La2Os4Ga3CuC2 [I4mm]; HSEsol+SOC; calculated band gap 0.00 eV